With r²SCAN, we obtain for the Σ43 (335)[1-10] symmetric tilt grain boundary in diamond-cubic C a radius of the largest interstitial hole, to the nearest nucleus of 1.87 Å.
Calculations on the Σ53 (720)[001] symmetric tilt grain boundary in fcc Cu with r²SCAN yield a radius of the largest interstitial hole, to the nearest nucleus of 2.04 Å.
Calculations on the extrinsic stacking fault on (1 1 1) with displacement vector 1/6[1 1 -2] on each of two planes in fcc Al with r²SCAN yield a radius of the largest interstitial hole, to the nearest nucleus of 2.00 Å.
Calculations on the Σ53 (950)[001] symmetric tilt grain boundary in bcc Mo with r²SCAN yield a radius of the largest interstitial hole, to the nearest nucleus of 2.09 Å.
Calculations on the bcc Ta Σ13(510)[001] symmetric tilt GB with r²SCAN yield a radius of the largest interstitial hole, to the nearest nucleus of 2.36 Å.